ordered SnSe₁.₅Te₀.₅, 2D sheet | DFT (PBE) | mean nearest-neighbour (NN) spacing 2.784 Å | vertical height h between the lowest and highest atoms 3.433 Å | lattice constant a 3.931 Å | unit-cell edge length b 6.824 Å | average distance from the Sn site to its 6 nearest neighbors 2.805 Å
GaBPAs (P3m1) | PET-MAD-S 1.6 (machine-learned potential) | Voigt–Reuss–Hill shear modulus 68.48 GPa | Hill Young's modulus EH 166.5 GPa | c11 175.7 GPa | c12 42.17 GPa | c13 47.73 GPa | c33 268.1 GPa